Computed values

r2SCAN meta-GGA run on NaEuBO3 (C2/m, monoclinic) finished: computed bandgap = 0.22 eV
DFT (PBE) run on Zr2TiAl (Fm-3m, cubic) finished: computed bandgap = 0.00 eV
r2SCAN meta-GGA run on DyPtSi (Pnma, orthorhombic) (remark: 4f levels left out) finished: computed bandgap = 0.00 eV
HSE06 hybrid DFT run on Hg2P2Se6 (C2/c, monoclinic) finished: computed bandgap = 1.93 eV
r2SCAN+rVV10 run on Ni2TaTe2 (Pnma, orthorhombic) finished: computed bandgap = 0.00 eV
DD-r2SCANH with spin-orbit coupling run on Nb3SBr7 (P3m1) finished: computed bandgap = 1.93 eV
r2SCAN meta-GGA run on Y2Au2In (P4/mbm, tetragonal) finished: computed bandgap = 0.00 eV
HSE06 hybrid DFT run on BaGeOS2 (P212121) finished: computed bandgap = 4.41 eV; vs observed: BaGeOS2 (orthorhombic): band gap 4.43 eV
r2SCAN meta-GGA run on A-site-ordered perovskite BaLaCo2O6 (P4/mmm, tetragonal) finished: computed bandgap = 0.00 eV
HSE06 hybrid DFT run on CsSrCrUO6 (F-43m, cubic) finished: computed bandgap = 3.26 eV
r2SCAN+rVV10 run on Cs3PdIn2As3 (P-62m, hexagonal) finished: computed bandgap = 0.00 eV
r2SCAN+rVV10 run on RbLiCrO4 (P31c, trigonal) finished: computed bandgap = 3.27 eV
r2SCANh run on NaCuCd3S4 (R3m) finished: computed bandgap = 0.87 eV
r2SCAN meta-GGA run on Ca2Mn2PdSb4 (P4mm, tetragonal) finished: computed bandgap = 0.00 eV
r2SCANh run on PbF4 (I4/mmm) finished: computed bandgap = 3.79 eV
DD-r2SCANH run on B-V2O5 (C2/c) finished: computed bandgap = 2.58 eV; vs observed: V2O5 (orthorhombic, Pmmn): band gap 2.24 eV (semiconducting state, below transition temperature)